Simulation summary

Cd2Hg6SeSTe6 (R3m, No. 160) | GGA-PBEsol | formation energy: -0.2 eV/atom
As2Te2ClI (P3m1) | PBE+D3(BJ) | formation energy: -0.3 eV/atom
TiW2NbCo8 (P3m1) | GGA-PBEsol | formation energy: -0.1 eV/atom
K2AgInCl6 (Fm-3m, No. 225) | GGA-PBE | formation energy: -1.4 eV/atom
Hf2SnSe6 (P-3m1, No. 164) | GGA-PBE (remark: doubtful: it includes the strain energy of another functional's geometry) | formation energy: -1.0 eV/atom
Ag6CoO4 (P63mc) | PBE+U | formation energy: -0.3 eV/atom
GeBiGaSe4 (I-4m2, No. 119) | DFT-LDA | formation energy: -0.2 eV/atom
Pb5CdTe6 (C2/m) | WC (remark: doubtful: it includes the strain energy of another functional's geometry) | formation energy: -0.4 eV/atom
Hf2Zr2CN3 (Imm2, No. 44) | PET-OMAD-S (machine-learned potential) | formation energy: -1.8 eV/atom
PbSrZr2O6 (P4/mmm, No. 123) | SevenNet-l3i5 (machine-learned potential) | formation energy: -2.8 eV/atom
WMo3Te8 (Pmm2, No. 25) | r2SCAN+rVV10 (remark: doubtful: it includes the strain energy of another functional's geometry) | formation energy: -0.2 eV/atom
TbNi4As2 (P42/mnm, No. 136) | GGA-PBE | formation energy: -0.6 eV/atom
YGa4AlN6 (P3m1, No. 156) | PET-MAD-S 1.6 (machine-learned potential) | formation energy: -0.9 eV/atom
ScAsSe2Te2 (P-6m2, No. 187) | MACE-MPA-0 (machine-learned potential) (remark: doubtful: it includes the strain energy of another functional's geometry) | formation energy: -0.5 eV/atom
θ-TaN | AM05 | formation energy: -1.5 eV/atom [experimental value: TaN (phase not stated): formation enthalpy = -58.2 kcal/mol (298 K)]
Cs2Mn3GeF12 (R-3m) | PBE+U | formation energy: -3.0 eV/atom
Ni3Bi4O6F6 (I-43m) | PBE+U | formation energy: -2.0 eV/atom
Hg4ZnTe5 (I-4m2, No. 119) | GGA-PBE | formation energy: -0.2 eV/atom
In8P3As5 (Amm2, No. 38), ordering with Amm2 symmetry, 54% of pairs unlike | LAK (remark: doubtful: it includes the strain energy of another functional's geometry) | formation energy: -0.4 eV/atom
ScInAlN3 (C2/m) | GGA-PBE (remark: doubtful: it includes the strain energy of another functional's geometry) | formation energy: -0.8 eV/atom
NiCu4 (R-3m, No. 166) | AM05 (remark: doubtful: it includes the strain energy of another functional's geometry) | formation energy: 0.0 eV/atom
MgCdAl4O8 (F-43m, No. 216) | GGA-PBEsol | formation energy: -2.8 eV/atom
NbGa2 (P6/mmm, No. 191) | PET-OMAD-S (machine-learned potential) | formation energy: -0.1 eV/atom
Ca2SnPbO6 (P4/mmm, No. 123) | MACE-MPA-0 (machine-learned potential) | formation energy: -1.9 eV/atom
SiGe (P63/mmc, No. 194) | GGA-PBEsol | formation energy: 0.3 eV/atom
rock-salt HfN (Fm-3m, No. 225) | MS2 (remark: doubtful: it includes the strain energy of another functional's geometry) | formation energy: -1.8 eV/atom [experimental value: formation enthalpy = -88.24 kcal/mol, or -1.913 eV/atom (cubic)]
Co2RuPd2Si5 (P4mm, No. 99) | GGA-PBE (remark: doubtful: it includes the strain energy of another functional's geometry) | formation energy: -0.3 eV/atom
SiGe15 (P3m1) | PET-OMat-S (machine-learned potential) | formation energy: 0.0 eV/atom
V2TaMoP4 (P-6m2, No. 187) | MACE-MPA-0 (machine-learned potential) | formation energy: -0.8 eV/atom
CrZrN2 (P4/mmm, No. 123) | PET-OMat-S (machine-learned potential) | formation energy: -1.1 eV/atom
KFe2Sb2 (I4/mmm, No. 139) | SCAN (remark: doubtful: it includes the strain energy of another functional's geometry) | formation energy: -0.1 eV/atom
Zr2SnC MAX phase | GGA-PBEsol | formation energy: -0.9 eV/atom